First-principles data

According to transition-state theory on rev-vdW-DF2//r2SCAN+rVV10, the reaction tBuCOOH → O2CtBu* + H* (by O-H scission; tBuCOOH = pivalic acid) on a-HfO2 (6.7 OH/nm²) (lateral cell area 1.19 nm², under 10 Pa of gas) (remark: this method missed its lab check on sticking probabilities; a lower path may exist; an unconfirmed saddle; one patch of a glass that a learned potential made; other bonds change too; with estimated vibrations) has a log10[k(250 °C)/s⁻¹] for the adsorbed precursor state reacting of 11.4.